{"formula": "NaAgIn4Pb", "sg": "P4/mmm, tetragonal", "xc": "PBEsol with the coupling to phonons", "Sommerfeld coefficient γ [mJ/(mol K²)]": 13.46}